K2CdSe2O6 [R-3m], Bi substituting for Se, 1 in 8 by r2SCAN -> substitution energy E$_{sub}$ 2.2 eV
Ag$_{3}$In$_{2}$Sn [P4/mmm, No. 123], $\mathrm{Hg_{In}}$, 1 of 8 replaced by r2SCAN (remark: doubtful) -> substitution energy E$_{sub}$ 0.1 eV
MoAlGe [P3212], Sb substituting for Ge, 1 in 9 by revTPSS (remark: doubtful: it includes the strain energy of another functional's geometry) -> substitution energy E$_{sub}$ 0.6 eV
ZrNBr, $\mathrm{C_{N}}$ in a sheet, 1 of 8 replaced by PBE (remark: doubtful: it includes the strain energy of another functional's geometry) -> substitution energy E$_{sub}$ 3.9 eV
CrTi$_{2}$ZrN$_{4}$ [P1, No. 1], $\mathrm{Ru_{Ti}}$ (site 2 of 2), 1 of 8 replaced by PBE (remark: doubtful: it includes the strain energy of another functional's geometry) -> substitution energy E$_{sub}$ 4.4 eV
Cd5S3SeTe [R3m], I substituting for Te, 1 in 4 by PBEsol -> substitution energy E$_{sub}$ 0.2 eV
MgSnSSe [R3m, No. 160], $\mathrm{Ag_{Mg}}$, 1 of 7 replaced by PBE (remark: doubtful: it includes the strain energy of another functional's geometry) -> substitution energy E$_{sub}$ 2.4 eV
PdCoIr$_{2}$Si$_{8}$ [Cmmm, No. 65], $\mathrm{Pt_{Ir}}$, 1 of 4 replaced by AM05 (remark: doubtful: it includes the strain energy of another functional's geometry) -> substitution energy E$_{sub}$ 0.0 eV
In$_{3}$GaO$_{6}$ [R3, No. 146], $\mathrm{Al_{Ga}}$, 1 of 4 replaced by MACE-MPA-0+D3(BJ) (machine-learned potential) -> substitution energy E$_{sub}$ -2.6 eV
Si$_{4}$GeC$_{3}$ [P-43m, No. 215], $\mathrm{Sn_{Si}}$, 1 of 16 replaced by PBEsol+D3(BJ) (remark: doubtful: it includes the strain energy of another functional's geometry) -> substitution energy E$_{sub}$ 1.4 eV
YSc$_{2}$N$_{3}$ [C2/m, No. 12], $\mathrm{S_{N}}$ (site 1 of 2), 1 of 15 replaced by MACE-MPA-0 (machine-learned potential) -> substitution energy E$_{sub}$ 0.2 eV
Ga$_{3}$AlO$_{6}$ [R3, No. 146], $\mathrm{Ge_{Ga}}$ (site 1 of 3), 1 of 12 replaced by PBEsol (remark: doubtful: it includes the strain energy of another functional's geometry) -> substitution energy E$_{sub}$ 2.4 eV